First-principles data

| crystal | symmetry | case | measured | method | remark | net magnetic moment [μB/atom] |
|---|---|---|---|---|---|---|
| (001) Cu2Co surface | I4/mmm, #139 | 22.0 Å thick film | - | GGA-PBEsol | - | 0.55 |
| Bh-ordered PtCo | - | - | PtCo (tetragonal, P4/mmm): saturation moment per atom = 1.18 μB (low temperature) | GGA-PBEsol | - | 1.10 |
| (110) AlMn2Nb surface | Fm-3m, #225 | 8.5 Å thick film | - | GGA-PBE | - | 0.82 |
| Al5Ni3CoRu | Amm2, #38 | - | - | SCAN | - | 0.17 |
| NiCo2Fe3 | P2/m, #10 | - | - | r²SCAN | - | 2.24 |
| Au2Ti | I4/mmm, #139 | - | - | WC | - | 0.10 |
| Ni2MnCl6 | C2/m, #12 | two-dimensional structure, 1L | - | vdW-DF-cx | - | 1.00 |
| Mn3MgLiNaO8 | R3m, #160 | - | - | GGA-PBE | - | 0.64 |
| (001) Fe2Si surface | I4/mmm, #139 | 4.4 Å thick film | - | DFT-LDA | - | 1.31 |
| (111) face-centered cubic Co surface | - | 16.2 Å thick film | - | DFT-LDA | - | 1.63 |
| AlFe | Pm-3m | (110) surface, 6.0 Å film | - | DFT-LDA | - | 0.71 |
| Co2FeAl | Fm-3m | (110) surface, 6.0 Å film | - | GGA-PBE | - | 1.21 |
| MnSe2 | Pa-3 | (001) surface, 11.6 Å film | - | GGA-PBEsol | not the ground state | 0.67 |
| NiCoBr4 | C2/m, #12 | two-dimensional structure, 1L | - | rev-vdW-DF2 | - | 0.81 |
| Hf2CoNi3Si4 | C222 | - | - | GGA-PBEsol | - | 0.08 |
| BaSrRhO4 | I4mm | - | - | DFT-LDA | - | 0.04 |